Computed values

RbMgCrBr6 [P312] | DFT-PBEsol (remark: without LO-TO splitting) | maximum zone-center phonon frequency (no LO-TO splitting) 293 cm^-1
MgCu2In [Fm-3m] | PET-OMat-S (machine-learned potential) (remark: without LO-TO splitting) | maximum zone-center phonon frequency (no LO-TO splitting) 238 cm^-1